Computed values

Calculations on As substituting for Si (next to 3 Ge, 2 Si and 5 W) in W3GeSi5 (space group Fmm2) (1 in 15) with DFT-PBE yield a density of states within about 0.4 eV of the Fermi energy of 0.193 states/eV per atom. Calculations on titanium tantalum vanadium oxide (TiTaV₂O₈) (space group #10) with PW91 (remark: doubtful: it includes the strain energy of another functional's geometry) yield a heat of formation of -2.64 eV per atom. With DFT-r2SCAN, we obtain for Zr substituting for W (next to 4 Ge and 6 Si) in WSiGe (space group Pmmn) (12.5% Zr) a density of states within about 0.4 eV of the Fermi energy of 0.221 states/eV per atom. With DFT-PBEsol, we obtain for the MnP-type nickel germanide(010) surface (6.9-Å-thick slab) a density of states within about 0.2 eV of the Fermi energy of 0.469 states/eV per atom.